DFT results

the gas-phase dissociative ionization e⁻ + RhCp(SMe2) → Rh(SMe2)⁺ + Cp + 2 e⁻ | ωB97M-V//ωB97X-D3(BJ) (remark: not checked against measurements; a ground state's spin is unsure) | Eth (thermochemical, 0 K) 9.24 eV
e + ScI2(OH) → OH + ScI2+ + 2e (dissociative ionization, gas phase) | PBE0-D3(BJ)//ωB97X-D3(BJ) (remark: not checked against measurements) | Eth (thermochemical, 0 K) 12.28 eV
the gas-phase dissociative electron attachment e⁻ + NiHI → NiI + H⁻ | r²SCAN-D4//ωB97X-D3(BJ) (remark: not checked against measurements; an electronic state is unsure) | Eth (thermochemical, 0 K) 1.90 eV
the gas-phase dissociative electron attachment e⁻ + MoO2HCl → MoO2H + Cl⁻ | B2GP-PLYP-D3(BJ)//ωB97X-D3(BJ) (remark: not checked against measurements) | Eth (thermochemical, 0 K) 1.09 eV
the gas-phase dissociative ionization e⁻ + CHI → CH + I⁺ + 2 e⁻ | ωB97M-V//ωB97X-D3(BJ) (remark: a ground state's spin is unsure) | Eth (thermochemical, 0 K) 12.94 eV
the gas-phase dissociative electron attachment e⁻ + GaMe(iPr) → GaMe + iPr⁻ | ωB97M-V//ωB97X-D3(BJ) (remark: not checked against measurements) | Eth (thermochemical, 0 K) 1.26 eV
gas-phase reaction e + SiClI → SiCl + I⁺ + 2e | r²SCAN-D4//ωB97X-D3(BJ) (remark: not checked against measurements) | Eth (thermochemical, 0 K) 13.35 eV
gas-phase dissociative electron attachment e⁻ + PhNMe2 → C8H10N⁻ (SMILES [CH2]N(C)c1ccccc1) + H, parent molecule: N,N-dimethylaniline | PBE0-D3(BJ)//ωB97X-D3(BJ) (remark: not checked against measurements) | Eth (thermochemical, 0 K) 3.55 eV
gas-phase dissociative ionization e⁻ + AlH(OSiMe3) → Al(OSiMe3) + H⁺ + 2 e⁻ | PBE0-D3(BJ)//ωB97X-D3(BJ) (remark: not checked against measurements) | Eth (thermochemical, 0 K) 15.11 eV
the gas-phase dissociative ionization e⁻ + Si(iPr)F3 → SiF3 + iPr⁺ + 2 e⁻ | PBE0-D3(BJ)//ωB97X-D3(BJ) (remark: not checked against measurements) | Eth (thermochemical, 0 K) 11.18 eV
gas-phase dissociative ionization e⁻ + EtCOOH → CH3CHC(O)OH⁺ + H + 2 e⁻, parent molecule: propionic acid | PBE0-D3(BJ)//ωB97X-D3(BJ) | Eth (thermochemical, 0 K) 12.28 eV
gas-phase dissociative ionization e⁻ + Sr(allyl)2 → Sr(allyl)⁺ + allyl + 2 e⁻ | CCSD(T)//ωB97X-D3(BJ) (remark: not checked against measurements) | Eth (thermochemical, 0 K) 7.40 eV
the gas-phase ion-pair formation e⁻ + [CuF]2 → CuF⁺ + CuF⁻ + e⁻ | CCSD(T)//ωB97X-D3(BJ) (remark: not checked against measurements) | Eth (thermochemical, 0 K) 11.29 eV
the gas-phase ion-pair formation e⁻ + BMe2F → BMe2⁺ + F⁻ + e⁻ | CCSD(T)//ωB97X-D3(BJ) (remark: not checked against measurements) | Eth (thermochemical, 0 K) 10.03 eV
the gas-phase ion-pair formation e⁻ + ZrOBr → ZrO⁺ + Br⁻ + e⁻ | ωB97M-V//ωB97X-D3(BJ) (remark: not checked against measurements) | Eth (thermochemical, 0 K) 7.53 eV
Cl⁻ + CCl2Br⁺ ion-pair channel of gas-phase CCl3Br under electron impact | CCSD(T)//ωB97X-D3(BJ) (remark: not checked against measurements) | Eth (thermochemical, 0 K) 7.35 eV
gas-phase dissociative ionization e⁻ + P(OMe)2 → P(OMe)⁺ + OCH3 + 2 e⁻ | B2GP-PLYP-D3(BJ)//ωB97X-D3(BJ) (remark: not checked against measurements) | Eth (thermochemical, 0 K) 11.43 eV
the gas-phase ion-pair formation e⁻ + GeOBr2 → GeOBr⁺ (rearranged) + Br⁻ + e⁻ | r²SCAN-D4//ωB97X-D3(BJ) (remark: not checked against measurements) | Eth (thermochemical, 0 K) 8.56 eV
dissociative attachment process e + CH2FCl → Cl + CH2F⁻ in the gas phase | B2GP-PLYP-D3(BJ)//ωB97X-D3(BJ) (remark: not checked against measurements) | Eth (thermochemical, 0 K) 3.39 eV
gas-phase dissociative ionization e⁻ + Sn(iPr)(NMe2) → Sn(NMe2)⁺ + iPr + 2 e⁻ | PBE0-D3(BJ)//ωB97X-D3(BJ) (remark: not checked against measurements) | Eth (thermochemical, 0 K) 8.30 eV
gas-phase ion-pair formation e⁻ + GeH3(iPr) → GeH3⁻ + iPr⁺ + e⁻ | B2GP-PLYP-D3(BJ)//ωB97X-D3(BJ) (remark: not checked against measurements) | Eth (thermochemical, 0 K) 8.84 eV
gas-phase reaction e + TaCl3 → TaCl2 + Cl⁺ + 2e | r²SCAN-D4//ωB97X-D3(BJ) (remark: not checked against measurements; a ground state's spin is unsure) | Eth (thermochemical, 0 K) 17.94 eV
gas-phase dissociative electron attachment e⁻ + SiF(NHMe) → Si(NHMe) + F⁻ | B2GP-PLYP-D3(BJ)//ωB97X-D3(BJ) (remark: not checked against measurements) | Eth (thermochemical, 0 K) 2.91 eV
gas-phase dissociative electron attachment e⁻ + Nb(OEt)3 → Nb(OEt)2⁻ + OEt | B2GP-PLYP-D3(BJ)//ωB97X-D3(BJ) (remark: not checked against measurements; spin-contaminated; a structure keeps a stray imaginary mode) | Eth (thermochemical, 0 K) 3.87 eV
gas-phase ion-pair formation e⁻ + SiCl2(OiPr) → SiCl(OiPr)⁺ + Cl⁻ + e⁻ | B2GP-PLYP-D3(BJ)//ωB97X-D3(BJ) (remark: not checked against measurements) | Eth (thermochemical, 0 K) 7.96 eV
the gas-phase dissociative ionization e⁻ + Hf(OMe)4(OH2) → Hf(OMe)3(OH2)⁺ + OCH3 + 2 e⁻ | ωB97M-V//ωB97X-D3(BJ) (remark: not checked against measurements) | Eth (thermochemical, 0 K) 9.54 eV
reaction InBr3(C2H4)(g) + e⁻ → InBr2(C2H4)⁺(g) + Br(g) + 2e⁻ | r²SCAN-D4//ωB97X-D3(BJ) (remark: not checked against measurements) | Eth (thermochemical, 0 K) 10.40 eV
gas-phase dissociative ionization e⁻ + AlCpH → AlH⁺ + Cp + 2 e⁻ | B2GP-PLYP-D3(BJ)//ωB97X-D3(BJ) (remark: not checked against measurements) | Eth (thermochemical, 0 K) 10.26 eV
the gas-phase ion-pair formation e⁻ + Te(SiMe3)Cl → TeCl⁻ + SiMe3⁺ + e⁻ | PBE0-D3(BJ)//ωB97X-D3(BJ) (remark: not checked against measurements) | Eth (thermochemical, 0 K) 6.81 eV
gas-phase dissociative electron attachment e⁻ + ZrCpF → ZrCp + F⁻ | PBE0-D3(BJ)//ωB97X-D3(BJ) (remark: not checked against measurements; a ground state's spin is unsure) | Eth (thermochemical, 0 K) 3.48 eV
dissociative electron attachment to gas-phase LaOF yielding F⁻ and LaO | r²SCAN-D4//ωB97X-D3(BJ) (remark: not checked against measurements) | Eth (thermochemical, 0 K) 2.91 eV
gas-phase dissociative ionization e⁻ + InH(NMe3) → InH + NMe3⁺ + 2 e⁻ | CCSD(T)//ωB97X-D3(BJ) (remark: not checked against measurements) | Eth (thermochemical, 0 K) 8.38 eV